formula & symmetry & system & functional & CBM depth below vacuum [eV] & experiment \\
\hline
monoclinic ordered Zr$_{0.5}$Ti$_{0.5}$O$_{2}$(001) surface & No. 12 & 12.9 Å film & AM05 & 4.9 & - \\
trirutile lithium hexafluorotitanate(001) surface & - & 9.1 Å film & DFT (PBE) & 3.9 & - \\
trigonal Cd$_{2}$BaP$_{2}$(10$\bar{1}$1) surface & No. 164 & 6.9 Å film & r2SCAN meta-GGA & 2.2 & - \\
monoclinic Al$_{6}$P$_{2}$As$_{3}$Sb(010) surface & No. 8 & 12.1 Å film & PW91 & 3.8 & - \\
rhombohedral nickel bromide (NiBr$_{2}$) & No. 166 & 2D slab, 2 layers & DFT-LDA & 5.6 & - \\
alpha-molybdenum digermanide(010) surface & - & 3.5 Å film & r2SCAN meta-GGA & 4.5 & - \\
orthorhombic lithium metagermanate (Li$_{2}$GeO$_{3}$) & No. 36 & (100) face, 9.7 Å film & DFT (PBEsol) & 2.3 & - \\
trigonal WSeTe & No. 164 & 2D slab, 2 layers & rev-vdW-DF2 & 3.5 & - \\
trigonal GeSiCSn(11$\bar{2}$0) surface & No. 156 & 3.7 Å film & DFT (PBEsol) & 4.1 & - \\
stishovite (silica) & - & (110) face, 11.9 Å film & HSE06@PBE & 3.3 & SiO2 (amorphous): electron affinity 0.9 eV (300 K, approximate) \\
gallium bismuthide (GaBi) & - & (110) slab, about 13 Å thick, with Sb for the outermost Bi & DFT (PBE) & 4.1 & - \\
monoclinic ordered Cd$_{0.4}$Hg$_{0.6}$Se$_{0.4}$Te$_{0.6}$(010) surface & No. 8 & 6.9 Å film & PBE+D4 & 3.9 & - \\